Calculated properties

rev-vdW-DF2 run on ordered Sb2Te1.5Se1.5 in Cm, monoclinic finished: ρ_calc = 6.09 g/cm^3, E_compound − E_competing phases = 4 meV atom⁻¹
r2SCAN+rVV10 run on Br2CsISn in Pmc2_1, orthorhombic finished: ρ_calc = 4.44 g/cm^3, atomization energy per atom = 2.99 eV per atom
r2SCAN run on praseodymium palladium silicide (PrPd6Si4) in P-6m2, hexagonal finished: ρ_calc = 8.62 g/cm^3, E_compound − E_competing phases = 22 meV atom⁻¹, DOS at EF = 0.42 per eV per atom
r2SCAN+D4 run on MoPSe2 in P-3m1, trigonal finished: ρ_calc = 5.67 g/cm^3, E_compound − E_competing phases = 19 meV atom⁻¹
r2SCAN+rVV10 run on CdIBr in Pmmn finished: ρ_calc = 5.23 g/cm^3, E_compound − E_competing phases = 54 meV atom⁻¹, atomization energy per atom = 2.25 eV per atom
PBEsol run on As2HNa5 in R3m, rhombohedral finished: ρ_calc = 2.49 g/cm^3
r2SCAN run on lithium barium phosphide (LiBaP) in P4/nmm, tetragonal finished: ρ_calc = 3.93 g/cm^3, E_compound − E_competing phases = -38 meV atom⁻¹, atomization energy per atom = 3.44 eV per atom
r2SCAN+rVV10 run on lithium nickel nitride (Li2NiN) in P6/mmm, hexagonal finished: ρ_calc = 3.40 g/cm^3, atomization energy per atom = 3.62 eV per atom, DOS at EF = 0.311 per eV per atom